First-principles data

Calculations on C12H10ClFN2O2 (P-1) with r²SCAN+rVV10 shifted to the HSE06 gap yield a RI (long-wavelength limit) of 1.79, a high-frequency dielectric constant ε∞ of 3.19, a refractive index at a wavelength of 589 nm of 1.84, a zero-frequency electronic birefringence Δn(0) of 0.347, a refractive-index anisotropy at 589 nm of 0.406 and a reciprocal dispersive power of 18.
With r²SCAN+U shifted to the HSE06 gap, we obtain for trigonal GaFeTeO6 (P-31c, No. 163) a RI (long-wavelength limit) of 2.07, a high-frequency dielectric constant ε∞ of 4.30, a refractive index at a wavelength of 589 nm of 2.15, a zero-frequency electronic birefringence Δn(0) of 0.027, a refractive-index anisotropy at 589 nm of 0.012 and a reciprocal dispersive power of 18.
With r²SCAN shifted to the HSE06 gap, we obtain for rhombohedral MgGd2GeO6 (R-3, No. 148) a RI (long-wavelength limit) of 1.94, a high-frequency dielectric constant ε∞ of 3.75, a refractive index at a wavelength of 589 nm of 1.96, a zero-frequency electronic birefringence Δn(0) of 0.049, a refractive-index anisotropy at 589 nm of 0.050 and a reciprocal dispersive power of 60.
With r²SCAN shifted to the HSE06 gap, we obtain for tetragonal CmZnSbO (P4/nmm, No. 129) a RI (long-wavelength limit) of 3.36, a high-frequency dielectric constant ε∞ of 11.3, a refractive index at a wavelength of 589 nm of 3.95, a zero-frequency electronic birefringence Δn(0) of 0.113, a refractive-index anisotropy at 589 nm of 0.039 and a direct absorption onset at α = 1 μm⁻¹ of 1.87 eV.
Calculations on Ruddlesden-Popper Zr2Ba3S7 (I4/mmm, No. 139) with r²SCAN+rVV10 shifted to the HSE06 gap yield a RI (long-wavelength limit) of 2.63, a high-frequency dielectric constant ε∞ of 6.92, a refractive index at a wavelength of 589 nm of 3.06, a zero-frequency electronic birefringence Δn(0) of 0.013, a refractive-index anisotropy at 589 nm of 0.072 and a direct absorption onset at α = 1 μm⁻¹ of 1.65 eV.
With r²SCAN+rVV10 shifted to the HSE06 gap, we obtain for Na3Ce2USe6 (C2/m) a RI (long-wavelength limit) of 2.57, a high-frequency dielectric constant ε∞ of 6.60, a refractive index at a wavelength of 589 nm of 2.31, a zero-frequency electronic birefringence Δn(0) of 0.414, a refractive-index anisotropy at 589 nm of 0.056 and a direct absorption onset at α = 1 μm⁻¹ of 1.14 eV.
Calculations on monoclinic La5Sr3Li3O12 (Pm, No. 6) with r²SCAN shifted to the HSE06 gap yield a RI (long-wavelength limit) of 1.97, a high-frequency dielectric constant ε∞ of 3.89, a refractive index at a wavelength of 589 nm of 2.01, a zero-frequency electronic birefringence Δn(0) of 0.036, a refractive-index anisotropy at 589 nm of 0.038 and a reciprocal dispersive power of 37.
Calculations on hexagonal BaLiAs (P-6m2, No. 187) with r²SCAN+rVV10 shifted to the HSE06 gap yield a RI (long-wavelength limit) of 2.86, a high-frequency dielectric constant ε∞ of 8.18, a refractive index at a wavelength of 589 nm of 3.59, a zero-frequency electronic birefringence Δn(0) of 0.349, a refractive-index anisotropy at 589 nm of 0.042 and a direct absorption onset at α = 1 μm⁻¹ of 1.24 eV.
Calculations on K2Na3TlO4 (Pnnm) with r²SCAN shifted to the HSE06 gap yield a RI (long-wavelength limit) of 1.80, a high-frequency dielectric constant ε∞ of 3.25, a refractive index at a wavelength of 589 nm of 1.90, a zero-frequency electronic birefringence Δn(0) of 0.037, a refractive-index anisotropy at 589 nm of 0.031 and a reciprocal dispersive power of 7.7.
Calculations on CsTl2GaF6 (R-3m) with r²SCAN shifted to the HSE06 gap yield a RI (long-wavelength limit) of 1.63, a high-frequency dielectric constant ε∞ of 2.67, a refractive index at a wavelength of 589 nm of 1.66, a zero-frequency electronic birefringence Δn(0) of 0.008, a refractive-index anisotropy at 589 nm of 0.007 and a reciprocal dispersive power of 37.
With r²SCAN shifted to the HSE06 gap, we obtain for monoclinic Sn2PtPdTi2 (Pm, No. 6) a RI (long-wavelength limit) of 4.37, a high-frequency dielectric constant ε∞ of 19.1, a refractive index at a wavelength of 589 nm of 6.54, a zero-frequency electronic birefringence Δn(0) of 0.003, a refractive-index anisotropy at 589 nm of 0.177 and a direct absorption onset at α = 1 μm⁻¹ of 1.51 eV.
Calculations on orthorhombic ZrCrAgSe4 (Imma, No. 74) with r²SCAN shifted to the HSE06 gap yield a RI (long-wavelength limit) of 3.25, a high-frequency dielectric constant ε∞ of 10.6, a refractive index at a wavelength of 589 nm of 3.60, a zero-frequency electronic birefringence Δn(0) of 0.085, a refractive-index anisotropy at 589 nm of 0.446 and a direct absorption onset at α = 1 μm⁻¹ of 1.06 eV.
With r²SCAN+rVV10 shifted to the HSE06 gap, we obtain for RbBeSnCl5 (C2/c) a RI (long-wavelength limit) of 1.83, a high-frequency dielectric constant ε∞ of 3.35, a refractive index at a wavelength of 589 nm of 1.89, a zero-frequency electronic birefringence Δn(0) of 0.038, a refractive-index anisotropy at 589 nm of 0.040 and a reciprocal dispersive power of 19.
Calculations on monoclinic Pb2RbP5O15 (Pc, No. 7) with r²SCAN shifted to the HSE06 gap yield a RI (long-wavelength limit) of 1.71, a high-frequency dielectric constant ε∞ of 2.91, a refractive index at a wavelength of 589 nm of 1.73, a zero-frequency electronic birefringence Δn(0) of 0.011, a refractive-index anisotropy at 589 nm of 0.012 and a reciprocal dispersive power of 50.
Calculations on monoclinic LaBa2SbO6 (C2/m, No. 12) with r²SCAN shifted to the HSE06 gap yield a RI (long-wavelength limit) of 1.94, a high-frequency dielectric constant ε∞ of 3.76, a refractive index at a wavelength of 589 nm of 1.97, a zero-frequency electronic birefringence Δn(0) of 0.016, a refractive-index anisotropy at 589 nm of 0.017 and a reciprocal dispersive power of 43.
With r²SCAN shifted to the HSE06 gap, we obtain for monoclinic Al2CaSiO6 (C2/c, No. 15) a RI (long-wavelength limit) of 1.57, a high-frequency dielectric constant ε∞ of 2.46, a refractive index at a wavelength of 589 nm of 1.58, a zero-frequency electronic birefringence Δn(0) of 0.034, a refractive-index anisotropy at 589 nm of 0.035 and a reciprocal dispersive power of 66. In experiments on Al2CaSiO6 (C2/c), the refractive index is 1.735 (clinopyroxene, at 589 nm, greatest principal value).
With r²SCAN+rVV10 shifted to the HSE06 gap, we obtain for orthorhombic AlCaRbS3 (Cmcm, No. 63) a RI (long-wavelength limit) of 1.98, a high-frequency dielectric constant ε∞ of 3.90, a refractive index at a wavelength of 589 nm of 2.03, a zero-frequency electronic birefringence Δn(0) of 0.045, a refractive-index anisotropy at 589 nm of 0.052 and a reciprocal dispersive power of 23.
With r²SCAN+rVV10 shifted to the HSE06 gap, we obtain for NpBr3Cl (Pmma) a RI (long-wavelength limit) of 1.95, a high-frequency dielectric constant ε∞ of 3.80, a refractive index at a wavelength of 589 nm of 2.02, a zero-frequency electronic birefringence Δn(0) of 0.189, a refractive-index anisotropy at 589 nm of 0.224 and a reciprocal dispersive power of 15.
Calculations on tetragonal PrPS4 (I41/acd, No. 142) with r²SCAN shifted to the HSE06 gap yield a RI (long-wavelength limit) of 2.32, a high-frequency dielectric constant ε∞ of 5.36, a refractive index at a wavelength of 589 nm of 2.42, a zero-frequency electronic birefringence Δn(0) of 0.037, a refractive-index anisotropy at 589 nm of 0.043 and a reciprocal dispersive power of 17.
With r²SCAN shifted to the HSE06 gap, we obtain for KNaOsF6 (P312) a RI (long-wavelength limit) of 1.45, a high-frequency dielectric constant ε∞ of 2.11, a refractive index at a wavelength of 589 nm of 1.47, a zero-frequency electronic birefringence Δn(0) of 0.019, a refractive-index anisotropy at 589 nm of 0.028 and a direct absorption onset at α = 1 μm⁻¹ of 2.35 eV.
With r²SCAN shifted to the HSE06 gap, we obtain for monoclinic RhTlLi2F6 (C2/c, No. 15) a RI (long-wavelength limit) of 1.67, a high-frequency dielectric constant ε∞ of 2.79, a refractive index at a wavelength of 589 nm of 1.69, a zero-frequency electronic birefringence Δn(0) of 0.069, a refractive-index anisotropy at 589 nm of 0.078 and a reciprocal dispersive power of 39.
With r²SCAN shifted to the HSE06 gap, we obtain for orthorhombic WNa3O4F (Pnma, No. 62) a RI (long-wavelength limit) of 1.64, a high-frequency dielectric constant ε∞ of 2.68, a refractive index at a wavelength of 589 nm of 1.66, a zero-frequency electronic birefringence Δn(0) of 0.003, a refractive-index anisotropy at 589 nm of 0.003 and a reciprocal dispersive power of 43.
Calculations on Zr2Gd2O7 pyrochlore with r²SCAN shifted to the HSE06 gap yield a RI (long-wavelength limit) of 2.05, a high-frequency dielectric constant ε∞ of 4.19, a refractive index at a wavelength of 589 nm of 2.08, a reciprocal dispersive power of 39, a direct absorption onset at α = 1 μm⁻¹ of 5.26 eV and a calculated absorption onset relative to the band gap of 0.67 eV.
With r²SCAN+rVV10 shifted to the HSE06 gap, we obtain for Li2BaSnSe4 (I-42m) a RI (long-wavelength limit) of 2.34, a high-frequency dielectric constant ε∞ of 5.45, a refractive index at a wavelength of 589 nm of 2.49, a zero-frequency electronic birefringence Δn(0) of 0.042, a refractive-index anisotropy at 589 nm of 0.059 and a direct absorption onset at α = 1 μm⁻¹ of 3.36 eV.